DFT results

Formula; System; Functional; Remark; Result
a-SiO2 (4.1 OH/nm²); "reaction [C2H3O2]* + HfCp(OMe)3 → OMe* + [C2H3O2]Hf(C5H5)(OMe)2 (HfCp(OMe)3 = (cyclopentadienyl)trimethoxohafnium) at a full inhibitor layer of acetic acid (bound by AcOH + OH* → C2H3O2* + H2O; 3.4 per nm²), 1.45 nm² cell, gas at 10 Pa"; transition-state theory on rev-vdW-DF2//r2SCAN+rVV10; "not checked against measurements; one patch of a glass that a learned potential made; the slab has a lower form; with estimated vibrations"; "log10 of the net rate per site in s⁻¹, ignoring competing reactions (150 °C) -8.2; log10 of the net rate per site in s⁻¹, ignoring competing reactions (250 °C) -7.7; log10 of the net rate per site in s⁻¹, ignoring competing reactions (350 °C) -7.3"
a-HfO2 (6.7 OH/nm²); "reaction O-H* + HfCp(NMe2)3 → O-Hf(C5H5)(NMe2)2* + HNMe2 (HfCp(NMe2)3 = (cyclopentadienyl)tris(dimethylamido)hafnium) at a full inhibitor layer of methanesulfonic acid (bound by MeSO3H + OH* → CH3SO3* + H2O; 4.2 per nm²), 1.19 nm² cell, gas at 10 Pa"; transition-state theory on ωB97M-V//r2SCAN+rVV10; "not checked against measurements; a higher saddle may lie on the way; a product has no bond to the surface, and might desorb; a surface atom is drawn up, over an unknown barrier; an unconfirmed saddle; one patch of a glass that a learned potential made; with estimated vibrations"; "log10 of the net rate per site in s⁻¹, ignoring competing reactions (150 °C) -27.2; log10 of the net rate per site in s⁻¹, ignoring competing reactions (250 °C) -23.4; log10 of the net rate per site in s⁻¹, ignoring competing reactions (350 °C) -20.8"
Ru(0001) (clean surface); "reaction [C4H9S]* + RuCp2 → C5H5* + [C4H9S]Ru(C5H5) (RuCp2 = bis(cyclopentadienyl)ruthenium) at a full inhibitor layer of butanethiol (bound by BuSH → C4H9S* + ½ H2; 5.7 per nm²), 1.57 nm² cell, gas at 10 Pa"; transition-state theory on optB88-vdW//r2SCAN+rVV10; "not checked against measurements; a higher saddle may lie on the way; an inhibitor lifts off the surface, over an unknown barrier; from a constrained structure, not a true saddle; includes a rearrangement of the surface; the top may be a constrained point on the way into the layer; with estimated vibrations"; "log10 of the net rate per site in s⁻¹, ignoring competing reactions (150 °C) -43.1; log10 of the net rate per site in s⁻¹, ignoring competing reactions (250 °C) -35.0; log10 of the net rate per site in s⁻¹, ignoring competing reactions (350 °C) -29.4"
amorphous Si3N4 with 4.3 NH2 and 4.3 NH per nm²; "reaction Mo(CO)6 → Mo(CO)5* + CO at a full inhibitor layer of hexafluoroacetylacetone (enol) (bound by Hhfac + NH2* → C5HO2F6* + NH3; 1.7 per nm²), 1.16 nm² cell, gas at 10 Pa"; transition-state theory on HSE06-D3(BJ)//r2SCAN+rVV10; "not checked against measurements; its edge-sharing tetrahedra may be unusually reactive; one patch of a glass that a learned potential made; the slab has a lower form; with estimated vibrations"; "log10 of the net rate per site in s⁻¹, ignoring competing reactions (150 °C) -20.9; log10 of the net rate per site in s⁻¹, ignoring competing reactions (250 °C) -17.0; log10 of the net rate per site in s⁻¹, ignoring competing reactions (350 °C) -14.3"
amorphous Al2O3 with 7.2 OH per nm², carrying the product of MoF6 → MoF5* + F* (with one of the surface's O pulled off it and onto the Mo in the product's settled form, so that the unit has no bond to the surface); reaction MoOF5* + H2 → MoHOF4* + HF, 1.11 nm² cell, gas at 10 Pa; transition-state theory on rev-vdW-DF2//r2SCAN+rVV10; "not checked against measurements; one patch of a glass that a learned potential made; the precursor's own reaction is doubtful; the slab has a lower form"; "log10 of the net rate per site in s⁻¹, ignoring competing reactions (150 °C) -16.8; log10 of the net rate per site in s⁻¹, ignoring competing reactions (250 °C) -13.1; log10 of the net rate per site in s⁻¹, ignoring competing reactions (350 °C) -10.6; log10 of the net rate per site in s⁻¹, ignoring competing reactions (450 °C) -8.8"
amorphous InGaZnO4 with 6.9 OH per nm²; "reaction O-H* + Ru(tmm)(CO)3 → O-Ru(CO)3(tmm·H)* (Ru(tmm)(CO)3 = tricarbonyl(trimethylenemethane)ruthenium) at a full inhibitor layer of (dimethylamino)trimethylsilane (bound by SiMe3(NMe2) + H* → SiC3H9* + C2H7N; 3.4 per nm²), 1.16 nm² cell, gas at 10 Pa"; transition-state theory on HSE06-D3(BJ)//r2SCAN+rVV10; "not checked against measurements; a surface atom is drawn up, over an unknown barrier; from a constrained structure, not a true saddle; one patch of a glass that a learned potential made; the final products' energy is unknown; the slab has a lower form; with estimated vibrations"; "log10 of the net rate per site in s⁻¹, ignoring competing reactions (150 °C) -39.1; log10 of the net rate per site in s⁻¹, ignoring competing reactions (250 °C) -31.7; log10 of the net rate per site in s⁻¹, ignoring competing reactions (350 °C) -26.8"
bare Cu(111); "reaction Si2Cl6 → Si2Cl5* + Cl* at a full inhibitor layer of butanethiol (bound by BuSH → C4H9S* + ½ H2; 6.1 per nm²), less one molecule per cell,, 1.48 nm² cell, gas at 10 Pa"; transition-state theory on optB88-vdW//r2SCAN+rVV10; "not checked against measurements; the inhibitors move aside, over an unknown barrier; the product can fall back, so it assumes a further step that takes 1 s; with estimated vibrations"; "log10 of the net rate per site in s⁻¹, ignoring competing reactions (250 °C) -24.6; log10 of the net rate per site in s⁻¹, ignoring competing reactions (400 °C) -21.9; log10 of the net rate per site in s⁻¹, ignoring competing reactions (550 °C) -20.1"
bare W(110); "reaction WCl5 → WCl5* (between the inhibitors) at a full inhibitor layer of bis(dimethylamino)dimethylsilane (bound by SiMe2(NMe2)2 → SiC4H12N* + C2H6N*; 1.3 per nm²), 1.48 nm² cell, gas at 10 Pa"; transition-state theory on r2SCAN+rVV10; "not checked against measurements; from a constrained structure, not a true saddle; the adsorbed precursor is ionized, so this holds only at about one per cell; the top may be a constrained point on the way into the layer; with estimated vibrations"; "log10 of the net rate per site in s⁻¹, ignoring competing reactions (250 °C) 4.1; log10 of the net rate per site in s⁻¹, ignoring competing reactions (400 °C) 4.0; log10 of the net rate per site in s⁻¹, ignoring competing reactions (550 °C) 4.0"
hydroxylated m-ZrO2(-111) surface (4.5 bridging OH/nm²); reaction O-H* + Hf(NO3)4 → O-Hf(NO3)3* + HNO3, 1.33 nm² cell, gas at 10 Pa; transition-state theory on r2SCAN+rVV10; "this method missed its lab check on sticking probabilities; a higher saddle may lie on the way; a lower path may exist; includes a rearrangement of the surface; the adsorbed molecule has a nearly broken bond; the saddle may be that of another motion"; "log10 of the net rate per site in s⁻¹, ignoring competing reactions (150 °C) -12.1; log10 of the net rate per site in s⁻¹, ignoring competing reactions (250 °C) -6.2; log10 of the net rate per site in s⁻¹, ignoring competing reactions (350 °C) -2.2; log10 of the net rate per site in s⁻¹, ignoring competing reactions (450 °C) 0.7"
Mo(110) (clean surface); "reaction Ru(tmm)(CO)3 → C7H5O3Ru* + H* (by C-H scission; Ru(tmm)(CO)3 = tricarbonyl(trimethylenemethane)ruthenium) at a full inhibitor layer of acetic acid (bound by AcOH → C2H3O* + O* + ½ H2; 3.9 per nm²), 1.54 nm² cell, gas at 10 Pa"; transition-state theory on r2SCAN+rVV10; "not checked against measurements; an unconfirmed saddle; assumes that the H is carried off; the inhibitors move aside, over an unknown barrier; with estimated vibrations"; "log10 of the net rate per site in s⁻¹, ignoring competing reactions (150 °C) -0.9; log10 of the net rate per site in s⁻¹, ignoring competing reactions (250 °C) -1.3; log10 of the net rate per site in s⁻¹, ignoring competing reactions (350 °C) -1.6"
pristine TiN(100); "reaction Ru(EtCp)(dmpd) → Ru(dmpd)* + EtCp* (Ru(EtCp)(dmpd) = (2,4-dimethylpentadienyl)(ethylcyclopentadienyl)ruthenium) at a full inhibitor layer of pyridine (bound by pyridine → C5H4N* + ½ H2; 4.5 per nm²), 1.78 nm² cell, gas at 10 Pa"; transition-state theory on rev-vdW-DF2//r2SCAN+rVV10; "not checked against measurements; from a constrained structure, not a true saddle; the final products' energy is unknown; with estimated vibrations"; "log10 of the net rate per site in s⁻¹, ignoring competing reactions (150 °C) -89.1; log10 of the net rate per site in s⁻¹, ignoring competing reactions (250 °C) -72.3; log10 of the net rate per site in s⁻¹, ignoring competing reactions (350 °C) -60.9"
Pt(111) (clean surface); "reaction [C2H4O]H* + MoO2Cl2 → [C2H4O]MoO2Cl* + HCl at a full inhibitor layer of ethanol (bound by EtOH → C2H5O* + ½ H2; 4.2 per nm²), less one molecule per cell,, 1.67 nm² cell, gas at 10 Pa"; transition-state theory on r2SCAN+rVV10; "not checked against measurements; a higher saddle may lie on the way; a lower path may exist; an unconfirmed saddle; with estimated vibrations"; "log10 of the net rate per site in s⁻¹, ignoring competing reactions (250 °C) -1.0; log10 of the net rate per site in s⁻¹, ignoring competing reactions (400 °C) -0.8; log10 of the net rate per site in s⁻¹, ignoring competing reactions (550 °C) -0.6"
pristine C54-TiSi2(001); "reaction MoO2Cl2 → MoOCl2* + O* at a full inhibitor layer of aniline (bound by aniline → C6H6N* + H*; 4.5 per nm²), 1.57 nm² cell, gas at 10 Pa"; transition-state theory on rev-vdW-DF2//r2SCAN+rVV10; "not checked against measurements; from a constrained structure, not a true saddle; the product can fall back, so it assumes a further step that takes 1 s; the slab has a lower form; the top may be a constrained point on the way into the layer; with estimated vibrations"; "log10 of the net rate per site in s⁻¹, ignoring competing reactions (250 °C) -11.6; log10 of the net rate per site in s⁻¹, ignoring competing reactions (400 °C) -10.0; log10 of the net rate per site in s⁻¹, ignoring competing reactions (550 °C) -10.7"